Calculated properties

Task: estimate the r2SCAN meta-GGA result for tetragonal SnTiCa2O6 (space group No. 123) (pressure: 6 GPa) (remark: doubtful).
Answer: average electron effective mass 0.67 m_0

Q: What does r2SCAN meta-GGA give for Ga3O4 (space group Fd-3m) (+0.8% uniaxial strain along [001])?
A: The atomic volume is 10.9 A^3/atom.

Q: What does DFT (PBEsol) give for trigonal Ga2InAlO6 (space group No. 164)?
A: The elastic tensor component C13 is 125.5 GPa, the elastic tensor component C33 is 310.1 GPa, the elastic tensor component C44 is 99.29 GPa, the Poisson's ratio ν_H in the Hill approximation is 0.331, the polycrystalline longitudinal elastic wave velocity v_l is 7.134 km s⁻¹ and the isotropic aggregate V_S is 3.585 km s⁻¹.

Q: What does PBEsol+D3(BJ) give for NaO (space group P4/mmm)?
A: The calculated bandgap energy is 0.00 eV.

Task: estimate the PET-OMAD-S (machine-learned potential) result for WSe3 (space group P4/nmm).
Answer: atomic volume 32.4 A^3/atom

Task: estimate the DFT-LDA result for a nanosheet of ZrTe5 (+2.4% equibiaxial in-plane strain).
Answer: vacuum work function 4.83 eV

Q: What does DFT (PBE) give for monoclinic AgAuPd2 (space group No. 12) (pressure: 15 GPa)?
A: The distance from Pd to its farthest first-shell neighbor is 2.785 angstrom and the volumetric change is -8.084 %.

Q: What does DFT (PBE) give for a sheet of Ge2SSe (-1.2% biaxial strain in its plane)?
A: The IP is 4.55 eV.